DFT results

compound; system; method; remark; free-surface segregation energy from a substitutional site in bulk IrAl (negative if bound) (solute on the IrAl fracture surface) [eV]
S substitution for Ir at the coincidence-lattice interface between IrAl(110) and O-terminated α-quartz SiO2(0001); 1 solute per 1.27 nm², 10:6 surface unit cell match, twist angle 0°, SiO2 strain 1.4% and -0.6%; r2SCAN; "not checked against measurements; an idealized interface, with no sites tried inside the SiO2; the partner has distorted; the host has moments that may be an artifact; the fracture surfaces are metastable; the conductor would break within itself first; the bare oxygen-rich face may have a lower form"; -6.59